DFT results

- Re3Se4Cl (space group No. 2): r²SCAN+rVV10 Re–Cl nearest-neighbor distance 2.35 Å, Re–Se nearest-neighbor distance 2.51 Å
- BaCaNi (space group No. 12): r²SCAN+rVV10 stacking period per layer in the parent crystal 7.96 Å, shortest interatomic distance between layers 4.22 Å
- bixbyite In2O3, substitutional nitrogen impurity at the oxygen site next to a substitutional germanium impurity at the indium site: DFT-HSE06 (remark: the host may rearrange around Ge_In–N_O(+5); Ge_In–N_O(+5) may not be converged; N_O(+5) may not be converged) Eb for Fermi level at the host's own trapped hole's level (isolated defects minus complex) -1.00 eV
- BaAgTeF (space group No. 129), (102) slab, terminated by AgF over Te, from the bulk band edges: DFT-HSE06 electron affinity (EA) 1.89 eV
- zincblende Ge0.5Si0.5 (space group No. 216), substitutional strontium impurity at the germanium site: r²SCAN with HSE06 band edges (remark: further charges may be stable) luminescence band width at 300 K for capture of a hole by the defect with charge -1 0.22 eV
- ordered CoGa0.75Al0.25 (space group No. 123), (100) slab, terminated by Ga3Al over 4 Co: DFT-r2SCAN vacuum work function 3.91 eV
- WO(P2O7) (space group No. 12), hydrogen interstitial: r²SCAN+rVV10 with HSE06 band edges (remark: further charges may be stable) ZPL (h⁺ capture at q = 0) 2.60 eV, Franck–Condon shift for hole capture at charge 0 0.77 eV, avg. phonon energy (h⁺ capture at q = 0) 124 meV, lower bound on the HR factor for hole capture at charge 0 6.2, classical energy barrier for hole capture by multiphonon emission at charge 0 1.10 eV, PL band maximum ħω_max for radiative capture of a VBM hole in charge state 0 1.84 eV
- BaRh2Si9 (space group C2/c), (010) surface, ending in half a plane of Si over Ba, from the bulk band edges: DFT-r2SCAN VBM depth below vacuum 4.48 eV
- HfSiO4 (space group I41/amd), Ti on Hf's site next to a vacancy of O: DFT-HSE06 ε(2+/1+) − Ev 2.95 eV, Ec − ε(2+/1+) 4.29 eV, ε(1+/0) − Ev 3.77 eV, Ec − ε(1+/0) 3.47 eV, ε(0/1-) − Ev 3.92 eV, Ec − ε(0/1-) 3.32 eV
- InAlO3 (space group No. 194), oxygen vacancy defect, Wyckoff 4f, x = 1/3, y = 2/3, z = 0.09: r²SCAN with HSE06 band edges (remark: further charges may be stable) unpaired-electron count n_unp at a net charge of +2 0.00, unpaired-electron count n_unp at a net charge of +1 1, unpaired-electron count n_unp at a net charge of 0 0.00
- AlB2-type YB2 (space group P6/mmm), (10-10) surface, ending in B over B: DFT-r2SCAN vacuum work function 4.91 eV
- La2PdAs2 (space group No. 194), (0001) slab, terminated by half a plane of La over As and, on the other side, terminated by half a plane of La over PdAs: r²SCAN+rVV10 mean specific surface energy 1.59 J/m^2, mean direction-averaged surface stress (tensile positive) 0.0 N/m
- TbPt4In (space group F-43m), (110) surface, ending in half a plane of Pt over TbPt2In: DFT-r2SCAN direction-averaged surface stress (tensile positive) 2.2 N/m
- ordered Hf0.5Zr0.5O2 (space group No. 7), substitutional tungsten impurity at the hafnium site, modeled as an ordered alloy: PBE0 (remark: some electrons of W_Hf(-6) may be the host's own; W_Hf(-6) may not be converged; the host may rearrange around W_Hf(-6)) metastable ε(5-/6-) − Ev 5.86 eV
- double perovskite Ba2MgMoO6, substitutional nitrogen impurity at the oxygen site: DFT-HSE06 ε(3+/2+) − Ev 0.81 eV, Ec − ε(3+/2+) 2.65 eV, ε(2+/1-) − Ev 1.54 eV, Ec − ε(2+/1-) 1.91 eV
- CaAu4Al8Si (space group No. 99), (001) slab, terminated by Au over 2 Al, Au, 2 Al, Au and 2 Al: DFT-r2SCAN vacuum work function 4.23 eV
- Ti3NbN4 (space group Pm-3m), neutral Ti vacancy, Ti-rich: DFT-r2SCAN ΔEf 2.39 eV
- AgTeO2(NO3) (space group No. 60), (120) slab, terminated by half a plane of Ag2O4 over O, O, Te, O, N, N, O, Te, O, O, Ag2O4 and O, from the bulk band edges: DFT-r2SCAN VBM depth below vacuum 6.13 eV
- BeAl2SiN4 (space group No. 121), substitutional thulium impurity at the aluminum site: r²SCAN with HSE06 band edges number of unpaired non-4f electrons (q = +1) 1, number of unpaired non-4f electrons (q = 0) 0.00
- CrAsS4 (space group No. 12), (31-3) slab, terminated by S (out of CrAsS4) over CrAsS3 (out of CrAsS4) and CrAsS4, from the bulk band edges: DFT-HSE06 electron affinity (EA) 5.58 eV
- Fe2Co3Ge (space group No. 164), (10-10) slab, terminated by half a plane of CoGe over FeCo: DFT-r2SCAN vacuum work function 4.70 eV
- Ga7AlAs8 (space group F-43m), As on Al's site: DFT-HSE06 (remark: further charges may be stable) zero-phonon line for electron capture in charge state +2 0.93 eV, E_rel (e⁻ capture at q = +2) 0.18 eV, average phonon energy for electron capture in charge state +2 25 meV, Huang–Rhys factor S (lower bound, electron capture, q = +2) 7.0, classical energy barrier to non-radiative electron capture by the defect in charge state +2 0.81 eV, emission peak energy for radiative electron capture in charge state +2 0.75 eV
- Ba2FeTaO6 (space group Fm-3m), (100) surface, ending in Ba2O2 over FeTaO4, from the bulk band edges: r²SCAN+U electron affinity (EA) 1.05 eV
- LiTa3O8 (space group No. 15), lithium vacancy defect, growth conditions giving the lowest defect formation energy: r²SCAN with HSE06 band edges (remark: further charges may be stable) defect formation energy at mid-gap 0.85 eV
- t-ZrO2, substitutional ruthenium impurity at the zirconium site: DFT-HSE06 (remark: further charges may be stable) ε(4+/2+) − Ev 1.07 eV, Ec − ε(4+/2+) 4.65 eV, ε(2+/1+) − Ev 1.20 eV, Ec − ε(2+/1+) 4.51 eV, ε(1+/0) − Ev 2.39 eV, Ec − ε(1+/0) 3.33 eV
- WRh3 (space group No. 194), neutral rhodium vacancy defect, Rh-rich conditions: DFT-r2SCAN formation energy of the unrelaxed defect 2.69 eV, change in net magnetic moment 0.0 μ_B
- L12 NbRu3, (110) slab, terminated by half a plane of Ru over NbRu: DFT-r2SCAN outward relaxation of surface Ru atoms relative to the slab center -0.17 Å
- 4H-SiC (space group No. 186), silicon on the carbon site next to carbon on the silicon site: DFT-HSE06 Eb for (C_Si–Si_C)^1+ formed from C_Si^0 + Si_C^1+ (isolated defects minus complex) 2.37 eV, Eb for (C_Si–Si_C)^0 formed from C_Si^0 + Si_C^0 (isolated defects minus complex) 2.30 eV
- ZnInGaO4 (space group No. 160), substitutional cobalt impurity at the indium site: r²SCAN with HSE06 band edges FWHM at 300 K of the luminescence from electron capture by a centre of charge +1 0.49 eV
- Sr2YRuO6 (space group No. 14), (010) slab, terminated by O over O and Sr, from the bulk band edges: DFT-HSE06 electron affinity (EA) 4.17 eV
- LiPu3Br8 (space group No. 166): r²SCAN+rVV10 net magnetic moment of the monolayer 17 μB per formula unit, vertical distance between the top and bottom atoms of a layer 3.40 Å, monolayer strain on release from the crystal -0.9 %, stacking period per layer in the parent crystal 6.18 Å, shortest interatomic distance between layers 3.81 Å
- La4As2O3S6 (space group No. 45): DFT-r2SCAN heat of formation -2.25 eV per atom